Calculated properties

formula	space group	method	result
Rb2CuAgC4	P-3m1	HSE06	total magnetic moment per atom 0.00 μ_B/atom
ScReZn	R3m	r2SCAN	bulk modulus B0 137 GPa
Li3Lu3Te2O12	R3	HSE06	calculated Eg (direct) 5.38 eV; crystal density 6.65 g/cc
CrThS3	P21/m	r2SCAN	V_avg (vs. Li, lower cutoff 0.05 V) 0.80 V; Li storage capacity down to 0.05 V 423 mAh/g; volume expansion on discharge to 0.05 V vs. Li metal 75 %
Ga3IrSe3	R3m	r2SCAN+rVV10	formation energy from the elements -0.52 eV per atom
CsPbAs	P63mc	r2SCAN+rVV10	crystal density 6.19 g/cc; decomposition energy (negative if stable) 20 meV/atom; E_coh 2.79 eV per atom
Na2ZrWN4	I-4	QSGW with the vertex	vertex-corrected QSGW band gap 4.19 eV; minimum direct band gap from QSGW with vertex corrections 4.25 eV
Li2CuF4	Cmce	PBEsol	bandwidth W of the frontier d band 1.79 eV; largest hopping integral in the frontier d bands 0.266 eV; number of dimensions spanned by the strong hopping paths 2; energy spread of the frontier d-orbital levels 0.34 eV